First-principles data

In2Al2BAs5 in R3m, neutral vacancy on the In sublattice (site 1 of 2), calculated in a cell of 40 atoms by r2SCAN+D3(BJ)-ATM (remark: doubtful: the moment doesn't fit the electron count, so bands are partly filled on this k-mesh) -> total magnetization of the cell 0.632 μB, largest atomic spin magnetic moment 0.096 μB
BaCrSn2F8 in P-1, In substituting for Sn, 1 in 6 by HSE06 -> calculated energy gap between occupied and unoccupied states 1.696 eV, total magnetization of the cell 11 μB, largest atomic spin magnetic moment 3.183 μB
SrMg2Zn9 in C2/m by r2SCAN -> D(E) averaged from about 0.4 eV below to about 0.4 eV above EF 0.278 states/eV per atom
Sc3PdO(1 1 0) surface in Cmcm, 12.7 Å thick film by PBEsol -> D(E) averaged from about 0.2 eV below to about 0.2 eV above EF 0.863 states/eV per atom
W3VS4Se4 in P3m1, neutral S vacancy (site 1 of 4), 36-atom cell by HSE06+D3(BJ) -> D(E) averaged from about 0.4 eV below to about 0.4 eV above EF 0.043 states/eV per atom, electron spin polarization in an energy window around EF 21.67 %, total magnetization of the cell 3.04 μB, largest atomic spin magnetic moment 1.132 μB
BaAu2SnSeS3 in P1 by HSE06 -> formation energy per atom -0.84 eV atom⁻¹
Ca3Zn8In3 in C2/m, Cd-on-In substitution (8-fold site), 1/6 substitution by PBEsol -> D(E) averaged from about 0.4 eV below to about 0.4 eV above EF 0.388 states/eV per atom
magnesium aluminum oxide (MgAl2O4) in Cmcm, vanadium-on-Al substitution, 1/12 substitution by HSE06 -> calculated maximum bandgap in the neighbourhood of the Fermi energy 3.296 eV, calculated energy gap between occupied and unoccupied states 3.296 eV, total magnetization of the cell 2 μB, largest atomic spin magnetic moment 1.587 μB
HfPdNiAl in P-6m2 by LDA -> D(E) averaged from about 0.4 eV below to about 0.4 eV above EF 0.563 states/eV per atom
TiNi9Sb2 in P4/mmm, neutral vacancy on the Ni sublattice (site 3 of 4), 48-atom simulation cell, with respect to the elemental phases by HSE06 (remark: doubtful: it includes the strain energy of another functional's geometry) -> energy of formation 0.69 eV
A15 V3Ge in Pm-3n, Pd-on-Ge substitution, 1/8 substitution by HSE06 -> substitution energy 1.05 eV
Ag8Cu in P-31m, (0001) surface, 6.9 Å film by LDA -> calculated Eg 0.00 eV
FeCo2Pt3Ni2(1 1 0) surface in P4mm, 7.6 Å thick film by r2SCAN -> surface energy per unit area 2.21 J m-2
Cd3Se2Te in Fdd2 by PET-OMat-S (machine-learned potential) -> formation energy per atom -0.56 eV atom⁻¹
ordered InSe0.5S0.5 in Pmn2_1 by rVV10 -> shear modulus (VRH average) 14.62 GPa, modulus of elasticity (Hill average) 37.47 GPa, Voigt-Reuss-Hill Poisson ratio ν_VRH 0.282
La3Ni2N3Sb2 in I4/mmm by HSE06 -> calculated Eg 0.00 eV
dipotassium ditelluride (KTe) in P6_3/mmc, (11-20) surface, 5.6 Å thick film by PBEsol -> surface energy per unit area 0.20 J m-2
SrRu2GeAs in I4mm, Cu substituting for Ru, 1 in 10 by r2SCAN -> D(E) averaged from about 0.4 eV below to about 0.4 eV above EF 0.395 states/eV per atom
RbPS3 in Immm, Sb-on-P substitution, 1/8 substitution by r2SCAN -> a 7.076 Å, cell length b 8.640 Å, lattice constant c 9.444 Å, ⟨d⟩ from the doped site to its 4 NNs 2.348 Å, relative change in volume per atom 1.901 %
Ca2RhPdN in P4/mmm, neutral Pd on the Ca site, calculated in a cell of 40 atoms by HSE06 -> D(E) averaged from about 0.4 eV below to about 0.4 eV above EF 0.331 states/eV per atom
Fe2Pt2Ni3 in C2/m by PBEsol+DMFT -> largest lasting magnetic moment of any d shell in the paramagnetic regime 2.451 μB, highest instantaneous on-site magnetic moment of the d electrons 2.723 μB
Ti2Nb3CN4 in P-6m2, neutral Ti vacancy, 40-atom cell by revTPSS -> D(E) averaged from about 0.4 eV below to about 0.4 eV above EF 0.360 states/eV per atom
ordered Cd0.5Hg0.5S in Pna2_1, Se-on-S substitution (site 2 of 2), 1/16 substitution by r2SCAN+SOC (remark: doubtful: it includes the strain energy of another functional's geometry) -> substitution energy 0.08 eV
W3Te4 in R-3 by HSE06 -> calculated Eg 0.00 eV